Al$_{2}$In$_{2}$YN$_{5}$ (space group Cm, no. 8), +2% uniaxial strain along [010] / RPBE (remark: doubtful) / hole effective mass (harmonic mean over directions) 2.611 m_e
InBSb2 (space group P3m1), at 3 GPa / PBEsol / theoretical electronic band gap 0.00 eV
Pb$_{2}$RbCsCl$_{6}$ (space group P4/mmm, no. 123) / PBE+D3(BJ) (remark: doubtful: it includes the strain energy of another functional's geometry) / formation energy from the elements -1.62 eV/atom
BiMgCsH$_{6}$ (space group P3m1, no. 156) / GW (G₀W₀@PBE) / theoretical minimum vertical band gap 4.975 eV
Nb$_{3}$WSe$_{7}$Te (space group P3m1, no. 156), -0.75% biaxial strain in the (0001) plane / PBE+D3(BJ) / E$_{strained}$ − E$_{unstrained}$ 1.574 meV/atom / ⟨σ$_{∥}$⟩ (tension positive) -1.363 GPa
1T-SnSe2 (space group P-3m1) / optB88-vdW / formation energy from the elements -0.29 eV/atom [expt.: formation enthalpy = -124.7 kJ/mol (298 K)]
In3P2As (space group P3m1), -1.5% biaxial strain in the (0001) plane / GW (G₀W₀@PBE) / theoretical minimum vertical band gap 0.857 eV
PbSrTi2O6 (space group Fm-3m) / PBEsol / mean atomic volume 11.9 Å³/atom
HfSeS (space group P-3m1, no. 164), +3% biaxial strain in the (0001) plane / r²SCAN+rVV10 / theoretical minimum vertical band gap 1.462 eV
ZrHfGe$_{2}$O$_{8}$ (space group P2, no. 3) / r2SCAN / m$_{e}$* 0.50 m_e
ordered Sn$_{0.25}$Si$_{0.75}$C (space group Cm, no. 8) / GFN1-xTB (tight binding) / mean atomic volume 11.6 Å³/atom
Ba4BiSb (space group I4mm), -2.4% biaxial strain in the (001) plane / r²SCAN+D3(BJ) / average DOS within approximately ±0.2 eV of the Fermi level 0.515 states/eV per atom
In4NP3 (space group R3m), -1% uniaxial strain along [1-100] / GFN1-xTB (tight binding) / mean atomic volume 24.3 Å³/atom
La2Sc2SnSi (space group I4mm) / PET-OMAD-S (machine-learned potential) (remark: without LO-TO splitting) / ω$_{max}$(Γ) 247 1/cm
Li$_{2}$GeWO$_{6}$ (space group R-3, no. 148), +2.4% biaxial strain in the (10-10) plane / PBE / E$_{strained}$ − E$_{unstrained}$ 11.28 meV/atom / ⟨σ$_{∥}$⟩ (tension positive) 7.996 GPa
Mg$_{4}$BaSrSb$_{4}$ (space group P2/m, no. 10) / PBEsol / mean atomic volume 30.6 Å³/atom
ordered HfSe$_{0.75}$S$_{1.25}$ (space group P3m1, no. 156) / rev-vdW-DF2 (remark: doubtful: it includes the strain energy of another functional's geometry) / energy per atom referenced to the Cm-ordered phase with 58% unlike pairs -1.345 meV/atom
Ir$_{3}$Se$_{8}$ (space group R-3, no. 148) / PBEsol / lattice parameter a 8.459 Å / unit cell dimension c 10.22 Å / crystal density 9.503 g/cm^3 / average distance from each atom to its closest neighbor 2.472 Å
ordered Sn$_{0.1}$Ge$_{0.9}$ (space group Imm2, no. 44) / GFN1-xTB (tight binding) (remark: without LO-TO splitting) / ω$_{max}$(Γ) 238 1/cm
HgMg$_{5}$Se$_{2}$Te$_{4}$ (space group P3m1, no. 156) / PET-MAD-S 1.6 (machine-learned potential) (remark: without LO-TO splitting) / ω$_{max}$(Γ) 314 1/cm
In2GaAlO4 (space group P-6m2, hexagonal) / MACE-MPA-0 (machine-learned potential) / mean atomic volume 13.0 Å³/atom
BiScSr$_{2}$O$_{6}$ (space group P4/mmm, no. 123) / SevenNet-0 (machine-learned potential) / mean atomic volume 14.7 Å³/atom
ordered HfGa$_{0.5}$Al$_{0.5}$ (space group Cmmm, no. 65), +2% biaxial strain in the (010) plane, other dimensions held / LDA (remark: doubtful) / ⟨v$_{F}$⟩ 4.396 10⁵ m/s
LuZnSn (space group Ima2) / SevenNet-0 (machine-learned potential) (remark: doubtful: it relaxed to a cell whose proportions differ from the given one's by over 8%; without LO-TO splitting) / ω$_{max}$(Γ) 198 1/cm
willemite-II silicon nitride, -4.5% biaxial strain in the (110) plane / PBEsol / lowest Γ-point phonon frequency excluding acoustic modes (imaginary reported as negative) 256.1 1/cm / one-third of the trace of the high-frequency dielectric tensor 4.705 / orientationally averaged refractive index in the long-wavelength limit 2.169 [expt.: unstrained Si3N4 (amorphous): electronic permittivity = 4.2; unstrained Si3N4 (phase not stated): refractive index = 2.1 (single crystal, 298 K, bulk crystalline)]
cubic perovskite cesium magnesium fluoride / LDA / theoretical minimum vertical band gap 6.381 eV
InB$_{2}$N$_{3}$ (space group Amm2, no. 38) / rev-vdW-DF2 / theoretical minimum vertical band gap 0.220 eV
AlInO$_{3}$ (space group R3, no. 146) / SevenNet-l3i5 (machine-learned potential) / mean atomic volume 11.2 Å³/atom
Ni$_{3}$RuGe$_{3}$Si (space group Pm, no. 6) / SevenNet-0 (machine-learned potential) (remark: doubtful: it relaxed to a cell whose proportions differ from the given one's by over 8%) / formation energy from the elements -0.38 eV/atom
AlYPAs (space group R3m, no. 160), on the lattice of InAlPAs / GW (G₀W₀@PBE) / theoretical minimum vertical band gap 2.314 eV
Cu$_{3}$YBa$_{2}$O$_{8}$ (space group P4/mmm, no. 123), at 4 GPa / r2SCAN / lattice parameter a 3.859 Å / unit cell dimension c 11.28 Å / crystal density 6.742 g/cm^3 / average distance from each atom to its closest neighbor 2.089 Å / shortest center-to-vertex distance in the Y coordination polyhedron 2.376 Å / d$_{max}$ from Y to its first coordination shell 2.376 Å
PdZrGe$_{2}$Si$_{2}$ (space group C2, no. 5) / PBEsol / crystal density 6.855 g/cm^3 / average distance from each atom to its closest neighbor 2.647 Å / lattice parameter a 5.109 Å / b 8.218 Å / unit cell dimension c 5.250 Å / ∠(a, c) of the conventional cell 118.7 deg